Formula & Case & Functional & Remark & Result \\
\hline
In-Ga-Zn oxide (amorphous, 2:1:1 metal atomic ratio) & In atom (bonded to 6 O; to 5 O without the defect; 2.76 Å from the defect) at interstitial H (charge -1; as a hydroxyl; nearest metals Ga at 2.5 Å, Ga at 2.6 Å, In at 2.7 Å, In at 2.7 Å and In at 2.8 Å) & LAK on r2SCAN geometries & such values missed their lab check, which had only other elements; a learned potential made the glass; metals trap two of the electrons, and in HSE06 such forms are almost never as stable as charge +1; includes a lasting rearrangement of the glass & ¹¹⁵In C_Q 230 MHz \\
an isolated pair of neutral Ca and Co atoms & lowest electronic state found, classical scattering by the repulsive part of the potential, by centre-of-mass energy & scalar-relativistic LDA & not checked against measurements & MTCS at 100 eV 2.88 Å²; MTCS at 300 eV 1.79 Å²; MTCS at 1000 eV 0.982 Å²; MTCS at 3000 eV 0.482 Å² \\
clean Ru(0001) surface & C atom (bonded to 2 H, O and C) of intact adsorbed BuOH, adsorption density 0.99 nm⁻² & r2SCAN ΔSCF on r2SCAN+rVV10 geometries & not checked against measurements & core-level C 1s binding-energy shift (relative to C bonded to 2 H, O and C in gaseous BuOH, after adding the adsorbate-free surface's work function) -0.63 eV; initial-state part of the C 1s shift (relative to C bonded to 2 H, O and C in gaseous BuOH, after adding the adsorbate-free surface's work function) 1.75 eV; final-state (screening) part of the C 1s shift (relative to C bonded to 2 H, O and C in gaseous BuOH, after adding the adsorbate-free surface's work function) -2.38 eV \\
3-atom Al nanocluster on the CH$_3$-capped Si(111) surface, one CH$_3$ per top Si atom & most favorable lying-down configuration & r2SCAN+rVV10 & - & minimum intra-cluster Al-Al bond length 2.50 angstrom; shortest interatomic distance to H in the surface 3.53 angstrom; net atomic charge summed over the cluster, Bader method 0.06 e; Hirshfeld-partitioned net spin moment on the supported cluster 0.9 Bohr magnetons; adhesion energy from a single-point free-cluster reference at the supported geometry (positive if bound) 0.26 eV \\
gaseous BH3(CO)⁻ & doublet, anion of: carbonyltrihydridoboron & ωB97X-D3(BJ) & - & center-to-ligand d$_{min}$(B–H) 1.228 angstrom; center-to-ligand d$_{max}$(B–H) 1.234 angstrom; boron–carbon distance 1.633 angstrom; minimum bond angle θ(C–B–H) 107 deg; maximum bond angle θ(C-B-H) 110 deg; minimum H-B-H angle 109 deg \\
reaction Pt(acac)2(g) + 1/2 Si2H6(g) → PtSi(s) + 2 CH3C(O)CHCCH2(g) + 1/2 H2(g) + 2 H2O(g) & acac: acetylacetonate & CCSD(T) with measured sublimation enthalpies and rev-vdW-DF2's formation energy of the solid & - & reaction enthalpy at 298 K -0.01 eV \\
oxygen vacancy with incorporated hydrogen near the interface between amorphous SiO$_2$ and the amorphous InGaZnO$_4$ beneath it & d$_{int}$ = 2.2 Å (in a-InGaZnO$_4$, from interface #2) & HSE06 & one site in one model; the defect moves or rebonds away from this site; an unsure charge correction; a lower structure may be missing; the passivant doesn't stay bonded at the defect; includes a wider rearrangement of the stack; not checked against measurements & dissociation energy for release of a free H atom, E$_F$ = E$_{VBM}$ of a-InGaZnO$_4$ 5.88 eV; hydrogen binding energy (positive when bound, relative to the free atom) for a midgap Fermi level in amorphous InGaZnO$_4$ 4.57 eV; dissociation energy for release of a free H atom, E$_F$ = E$_{CBM}$ of a-InGaZnO$_4$ 3.26 eV \\
Cd-doped InAs (F-43m, 6.25% of In sites substituted, 1.1×10²¹ cm⁻³) & neutral dopants in a periodic supercell, lattice constants fixed at the undoped r2SCAN+rVV10 values, without SOC & LAK on r2SCAN geometries & not checked against measurements & energy shift of the top of the valence band on doping, with the cores of the host atoms lined up 0.123 eV; Bloch character retained by the valence band edge 97 %; cadmium character of the valence band edge 3.4 %; doping-induced conduction band edge shift (aligned at the host cores) 0.122 eV; unfolded spectral weight of the conduction band minimum 98 %; fraction of the conduction band edge state on cadmium 2.4 % \\